DFT results

We ran PBEsol on the Si(001) surface with 2 Si removed and 1 C and 2 H introduced (configuration 178420) and found that its energy referenced to the starting point is 0.21 eV.